| Formula | System | Method | Remark | Reaction energy without zero-point or thermal corrections [eV] | Reaction free energy at 200 °C with each gas at 1 bar [eV] | Reaction free energy at 300 °C with each gas at 1 bar [eV] | Reaction free energy at 400 °C with each gas at 1 bar [eV] |
|---|---|---|---|---|---|---|---|
| reaction Ni(CH2CHCH2)Cp(g) + 3/2 (CH3)3CNH2(g) → Ni(s) + 25/6 CH3CHCH2(g) + 3/2 HCN(g) | - | optB88-vdW//rev-vdW-DF2 | this method missed its lab check, putting depositions too far uphill | 2.62 | -0.47 | -1.05 | -1.63 |
| reaction Rh(MeCp)(chd)(g) + 12 HCOOH(g) → Rh(s) + 24 CO(g) + 39/2 H2(g) | chd: 1,3-cyclohexadiene | optB88-vdW//rev-vdW-DF2 | this method missed its lab check, putting depositions too far uphill | 27.19 | 1.83 | -2.40 | -6.65 |
| reaction MoH2Cp2(g) + 2/3 CH3OH(g) → Mo(s) + 10/3 CH3CCH(g) + 2/3 HCHO(g) | - | rev-vdW-DF2 | this method missed its lab check, putting depositions too far uphill | 5.10 | 2.71 | 2.24 | 1.78 |
| reaction Ru(dmpd)2(g) + 3 HCHO(g) → Ru(s) + 2 CH3CCH(g) + 4 C2H2(g) + 3 CO(g) + 6 H2(g) | dmpd: 2,4-dimethylpentadienyl | rev-vdW-DF2 | this method missed its lab check, putting depositions too far uphill | 14.89 | 5.34 | 3.69 | 2.03 |
| the reaction Cu(acac)2(g) + SiH(CH3)3(g) → Cu(s) + Si(CH3)3(OC(CH3)(CHC(CH3)(O)))(g) + Hacac(g) | Hacac: acetylacetone (enol), acac: acetylacetonate | r²SCAN+rVV10//rev-vdW-DF2 | this method missed its lab check, putting depositions too far uphill | -1.35 | -1.39 | -1.41 | -1.43 |
| reaction TiCpCl3(g) + 4 SiH2Cl2(g) → TiSi2(s) + CpH(g) + 2 SiCl2(g) + 7 HCl(g) | - | r²SCAN+rVV10//rev-vdW-DF2 | this method missed its lab check, putting depositions too far uphill | 9.98 | 6.60 | 5.94 | 5.28 |